{"formula": "Al2SiSe", "sg": "I-42d", "case": "temperature: 300", "xc": "DFT-HSE06", "lattice part of the thermal conductivity parallel to c at 300 K (Boltzmann transport theory, HSE06 hybrid DFT) [W/mK]": 17.16}
{"formula": "monoclinic NaCu3Hf2O6 (sodium copper hafnium oxide)", "sg": "C2/m, monoclinic", "xc": "DFT-r2SCAN", "mass density [g/cm^3]": 6.82, "energy above the convex hull of competing phases [meV/atom]": 40, "cohesive energy [eV per atom]": 5.83}
{"formula": "B-gadolinium oxide", "case": "(20-1) facet", "xc": "DFT-r2SCAN", "IP [eV]": 6.1}
{"formula": "monoclinic B6C", "sg": "C2/m, monoclinic", "xc": "DFT-r2SCAN", "formation enthalpy [eV per atom]": 0.0}